Calculated properties

Compound & Symmetry & System & Method & Remark & Result \\
\hline
pristine Si(100) in the p(2×2) asymmetric-dimer structure & - & band of the antisymmetric C-H stretch of CH2 bonded to C and N (the lower in wavenumber of 2 such; one mode per cell) at the reacting site after the step Hf(NEtMe)4 → Hf(NEtMe)3* + NEtMe*, in-plane cell area of 1.2 nm² & r²SCAN+rVV10 & the product may have lower forms & average length of the stretching bonds 1.105 Å; Cartesian interatomic force constant along the bond 26.8 eV/Å² \\
reaction [Zr(OH)4(H2O)2] + C2H5NO2 ⇌ [Zr(C2H4NO2)(OH)3(H2O)] + 2 H2O in aqueous solution & - & ligand, in any protonation state: acetohydroxamate & LC-ωPBE-D3(BJ)/SMD//B3LYP-D4 with no outer waters & not checked against measurements, and ωB97M-V/SMD's mean absolute error on binding constants is 8.1 log units & base-10 logarithm of the equilibrium constant at 25 °C 10.1 \\
non-crystalline In-Zn oxide of metal composition In:Zn = 1:5 & - & O atom (neighbours Zn at 1.98 Å (which has 3 O), Zn at 2.01 Å (4 O), In at 2.11 Å (4 O), Zn at 2.14 Å (5 O); 2.71 Å from the defect) at an O vacancy (charge +1; the missing O was bonded to 1 In and 4 Zn; nearest metals Zn at 2.0 Å, Zn at 2.0 Å, Zn at 2.0 Å, In at 2.5 Å and Zn at 2.7 Å) & LAK on r²SCAN geometries & not checked against measurements; a learned potential made the glass; it may ionize in a larger cell; this form is never the stable one in HSE06 & ¹⁷O Fermi contact term -20.8 MHz; ¹⁷O HFC tensor principal value of least magnitude -13.9 MHz; intermediate-magnitude ¹⁷O A-tensor principal component -14.1 MHz; ¹⁷O hyperfine coupling Azz (largest-magnitude principal value) -34.3 MHz \\
gaseous Mo(iPr)F5 & - & name: pentafluoro(isopropyl)molybdenum & PBE0-D3(BJ)//ωB97X-D3(BJ) & not checked against measurements & ionisation energy (vertical) 10.46 eV; EA_vert 2.75 eV; adiabatic electron affinity (AEA) 3.28 eV; vertical photodetachment energy of the anion 3.89 eV \\
α-cristobalite SiO2(101) with 4.9 NH2 per nm² & - & band of the antisymmetric N-H stretch of NH2 bonded to Si (4 modes per cell) at the reacting site after the step N-H* + HfCl4 → N-HfCl3* + HCl, 1.6 nm² cell & PBEsol & one of several forms of this termination; the product may have lower forms & average length of the stretching bonds 1.023 Å \\
rock-salt titanium monocarbide & - & F dopant on a C site & r²SCAN & not checked against measurements & defect relaxation volume 2.9 Å³; dE_f/dε for biaxial strain in the (001) plane, tension positive -73 meV/%; slope of defect formation energy vs. axial tensile strain, uniaxial stress in the [100] direction -29 meV/% \\
freestanding (111)-oriented monoclinic Hf0.5Zr0.5O2 (P21/c) thin film with a thickness of 5 cation layers & - & 4 additional O incorporated as peroxide at each surface, cell area 49 Å², Hf and Zr on alternating atomic planes & LDA on r²SCAN+rVV10 geometries & not checked against measurements & surface energy (mean of both faces, relative to the crystal and free O2 at 0 K) 1.62 J m-2; energy above the monoclinic bulk (space group P21/c), with O2 referenced to the free molecule at 0 K 495.3 meV per cation; adsorption energy per O atom as peroxide, relative to the bare film and O2 (negative if favorable) 0.032 eV; magnitude of the vacuum potential step across the slab 0.12 eV \\
Y,Gd-codoped polar orthorhombic (Pca2_1) HfO2 with Y on 6.25% and Gd on 6.25% of the cation sites and compensating vacancies on 3.12% of the O sites & - & no applied stress, one SQS realization with cell contents Hf28Y2Gd2O62 & HSE06 & not checked against measurements & unit-cell dimension a 5.267 Å; lattice parameter b 5.076 Å; c-axis lattice constant 5.129 Å \\
otherwise bare Y2O3(111) slab in the bixbyite structure carrying 0.5 adsorbed HCl per nm² & - & reaction HCl(g) → HCl(surface, split or whole), surface area of 1.94 nm² per cell & r²SCAN+rVV10 & not checked against measurements & integral reaction energy at this coverage, averaged from zero coverage -3.53 eV \\
the reactant complex of the gas-phase ligand exchange ScCl3 + SiH2Cl2 → ScHCl2 + SiHCl3 & - & singlet & ωB97X-D3(BJ) & - & length of the Sc–Cl bond that is cleaved in the reaction 2.30 Å; MBO of the Sc–Cl bond that breaks in the reaction 0.97; length of the Si–H bond that is cleaved in the reaction 1.47 Å; MBO of the Si–H bond that breaks in the reaction 0.94; distance between the Sc and H atoms that become bonded in the reaction 3.30 Å; MBO(Sc–H) for the bond formed during the reaction 0.00 \\
a-Al2O3 with OH coverage of 7.2 nm⁻² & - & C atom (bonded to 3 H and N; C-N 1.48 Å; one of 7 alike) of intact adsorbed Mo(NMe2)4, at a coverage of 0.90/nm² & r²SCAN+rVV10 & one small patch, and a learned potential made the glass; the surface is metastable, as it has a lower form; at best metastable, as a reacted form is lower & shortest C-H bond distance 1.09 Å; maximum C–H bond length 1.10 Å; height along the surface normal, measured from the adsorbate-free slab's topmost heavy atom 0.5 Å \\
monoclinic (P21/c) ZrO2 with Si on 6.25% of the cation sites & - & clamped to the polar phase's (001) plane at 0% biaxial strain, in its own lowest orientation, one quasi-random Zr30Si2O64 cell & r²SCAN+rVV10 & - & ECN of Si 4.0; mean bond length at Si sites 1.662 Å; ECN of Zr 6.5; mean bond length at Zr sites 2.136 Å; ECN of O 3.1; mean bond length at O sites 2.079 Å \\
amorphous InGaZnO4 & - & Ga atom (bonded to 4 O at 1.82 to 1.88 Å), quenched sample no. 4, free of defects & LAK on r²SCAN geometries & such values missed their lab check; a learned potential made the glass & ⁷¹Ga quadrupolar coupling constant C_Q 16.2 MHz \\
amorphous mixed oxide of indium, gallium and zinc in the atomic proportions 1:1:2 & - & In atom (bonded to 6 O; 3.52 Å from the defect) at an O vacancy holding one H (charge -1; as H on metal; the missing O was bonded to 2 In and 2 Zn; nearest metals Zn at 1.6 Å, In at 1.9 Å, Zn at 2.3 Å, In at 2.8 Å and Zn at 3.5 Å) & LAK on r²SCAN geometries & such values missed their lab check, which had only other elements; a learned potential made the glass; metals trap two of the electrons, and in HSE06 such forms are almost never as stable as charge +1; the sign means little, as η is near 1 & ¹¹⁵In NMR quadrupolar coupling parameter C_Q 171 MHz \\
MoSi2 & I4/mmm & C11b structure, under a constant hydrostatic pressure of 8 GPa, in shear on (110) along [1-11], other stresses relaxed, stress and strain counted from the hydrostatic state & r²SCAN & - & relative change in shear-plane spacing at 21% shear strain 2.8 %; relative change in shear-plane spacing at 24.5% shear strain 3.5 %; relative change in shear-plane spacing at 28% shear strain 4.4 %; relative change in shear-plane spacing at 31.5% shear strain 4.9 % \\
bare Cu(111) surface & - & reaction C4H10N* → C4H9* + HN* at a full inhibitor layer of butylamine (bound by BuNH2 → C4H10N* + ½ H2; 6.1 per nm²), A = 1.48 nm² per cell & RPBE//r²SCAN+rVV10 & r2SCAN+rVV10 missed its lab check on layers' densities and losses; the products may lie far above their lowest places & energy change of reaction, with the products still adsorbed 2.02 eV \\
hydroxylated monoclinic ZrO2(-111), with 4.5 bridging OH per nm² & - & reaction C4H12NOSi* + H2O → C4H13NOSi + OH* at a full inhibitor layer of bis(dimethylamino)dimethylsilane (bound by SiMe2(NMe2)2 + H* → SiC4H12N* + C2H7N; 2.3 per nm²), 1.33 nm² cell, gas at 10 Pa & transition-state theory on ωB97M-V//r²SCAN+rVV10 & r2SCAN+rVV10 missed its lab check on layers' densities and losses; a higher saddle may lie on the way & base-10 logarithm of the per-site net rate in s⁻¹ at 150 °C, assuming no competing reactions -7.5; base-10 logarithm of the per-site net rate in s⁻¹ at 250 °C, assuming no competing reactions -5.4; base-10 logarithm of the per-site net rate in s⁻¹ at 350 °C, assuming no competing reactions -4.4; base-10 logarithm of the per-site net rate in s⁻¹ at 450 °C, assuming no competing reactions -3.7 \\
WF6 adsorbed on bare bixbyite In2O3(111) & - & coverage 0.56 per nm², intact & RPBE-D3//r²SCAN+rVV10 & not checked against measurements; at best metastable, as a reacted form is lower in r2SCAN+rVV10 & electronic adsorption energy ΔE_ads, exothermic negative -0.97 eV \\
otherwise H-covered 4H-SiC(0001) & - & reaction B(CH3)3(g) → B(CH3)2* + CH3* (dissociative adsorption) at two neighbouring top atoms (bare Si and bare Si), 0.98 nm² cell & HSE06-D3(BJ)//r²SCAN+rVV10 & r2SCAN+rVV10 missed its lab check on barriers; a spin crossing wasn't calculated; its electronic state is in doubt & ΔE‡ measured from the infinitely separated reactants -0.96 eV \\
monoclinic HfO2 & P21/c & interstitial Mo, charge +1, spin 1/2, about C1 symmetry, nucleus: Mo with 6 O at 2.10 to 2.23 Å and 3 Hf at 2.58 to 2.70 Å, part of the defect and with the most spin & HSE06 & transition-metal guests' couplings missed their lab check; the orbital term is left out, and may be large & isotropic ⁹⁵Mo hyperfine coupling a -32.0 MHz; axial ⁹⁵Mo hyperfine coupling b (A∥ = a + 2b) -19.9 MHz \\
gas-phase reaction BH3(NH3) → BH3 + NH3 & - & - & r²SCAN-D4//PBE0-D3(BJ) & this method missed its lab check & bond dissociation enthalpy (BDE) at 298 K 127.0 kJ mol⁻¹ \\
gas-phase reaction cyclo[CH(CH(CH3)2)CH2CH2CH(CH3)CH2CH2] → cyclo[CH(CH(CH3)2)CH2CH2CH(CH3)CHCH] + H2 & - & - & r²SCAN+rVV10//PBE0-D3(BJ) & not checked against measurements & reaction enthalpy at 298 K 117.0 kJ mol⁻¹ \\
hydrogen loss from adsorbed HCO (HCO* → CO* + H*) on the Si/Ti-terminated C54-TiSi2(131) slab with bulk axes a < b < c & - & - & rev-vdW-DF2 & not checked against measurements & ΔE of reaction with adsorbates at infinite separation 0.26 eV \\
aqueous cleavage of the Ge-Ge bond of Ge(GeH3)(OH)2-GeH3 (a cluster model of germanium) by water (helped by ethylenediamine) & - & plus 3 explicit H2O, etchant conc. 1 M, proceeding associatively & PBE0-D3(BJ)/SMD//B3LYP-D4 & this method missed its lab check & relative Gibbs energy of the pre-reactive complex (25 °C, separated reactants as zero) 11.1 kJ mol⁻¹; ΔG of the first intermediate (adduct) vs. separated reactants at 25 °C 52.7 kJ mol⁻¹; Gibbs free energy of TS2 (Ge–Ge bond cleavage) relative to the separated reactants at 25 °C 79.5 kJ mol⁻¹; G_rel of intermediate 2 after bond scission and attachment of a new group to the center (25 °C, reference: separated reactants) 60.3 kJ mol⁻¹; TS3 free energy referenced to the free reactants (H transfer, 25 °C) 83.2 kJ mol⁻¹; ΔG of the product complex vs. separated reactants (25 °C) 13.6 kJ mol⁻¹ \\
[1-210]-tilt (30-32) symmetric grain boundary in hexagonal close-packed zirconium & - & - & r²SCAN & r2SCAN puts another bulk phase lower; a lower structure may exist; may depend on the cell's size & radius of the largest empty sphere, measured to the nearest atom center 2.29 Å \\
wurtzite GaN with Ca on 6.25% of the cation sites and compensating vacancies on 2.08% of the N sites & - & stress-free, one quasi-random Ga45Ca3N47 cell, uniform polarization reversal through the layered hexagonal structure & r²SCAN+rVV10 & - & saddle-point volume per cation site 22.60 Å³; saddle-point c/a ratio 1.379; calculated bandgap energy (at the transition state) 0.94 eV \\
CH2CHNCH2 adsorbate on NiSi2(111), Si-terminated & - & - & detailed balance with unit sticking on rev-vdW-DF2 & this method missed its lab check on binding energies & log10 of the desorption rate constant in s⁻¹ at 200 °C -1.4; log10 of the desorption rate constant in s⁻¹ at 300 °C 2.1; log10 of the desorption rate constant in s⁻¹ at 400 °C 4.5 \\
h-BN-like AlN with 8.33% La substitution on the cation sublattice, layers constrained to be planar & - & Al44La4N48 SQS supercell, one configuration, coherent with wurtzite (0001) at 0% biaxial strain & HSE06 on r²SCAN+rVV10 geometries & this method missed its lab check & calculated bandgap energy (counting any defect levels) 3.72 eV \\
CH2CH(CH2)O* + O* → CH2CH(CH)O* + OH* step on the (211) surface of Ir & - & - & harmonic transition-state theory on optB88-vdW//rev-vdW-DF2 & the same calculation in rev-vdW-DF2 missed its lab check on barriers & log10 of the forward rate constant in s⁻¹ at 200 °C, per site at unit coverages -3.6; log10 of the forward rate constant in s⁻¹ at 300 °C, per site at unit coverages -0.7; log10 of the forward rate constant in s⁻¹ at 400 °C, per site at unit coverages 1.3; log10 of the reverse rate coefficient in s⁻¹ per surface site at 300 °C, for unit coverages of the reacting species -0.3 \\
extra O atom at an interstitial site in a stack of monoclinic HfO2(001) between TaN(001) electrodes & - & N = 7.5×10¹³ cm⁻², 1.9 Å from the electrode's outermost plane at interface 1 & HSE06 & one site in one model; the defect moves or rebonds away from this site; only its sign was checked against measurements & shift of the metal/oxide barrier for electrons (positive toward higher effective work function) 0.02 eV \\
gaseous Mg(OAc) & - & name: (acetato)magnesium & ωB97M-V//ωB97X-D3(BJ) & not checked against measurements & ionisation energy (vertical) 6.77 eV; AIE 6.62 eV; EA_vert 0.83 eV; adiabatic electron affinity (AEA) 1.00 eV; vertical photodetachment energy of the anion 1.15 eV \\
Ge–Ge bond scission in the Ge model cluster GeH2(OH)–GeH3 by F⁻(aq) & - & plus 3 explicit H2O, etchant conc. 1 M, proceeding associatively & r²SCAN-D4/SMD//B3LYP-D4 & this method missed its lab check & ΔG of the product complex vs. separated reactants (25 °C) 37.7 kJ mol⁻¹ \\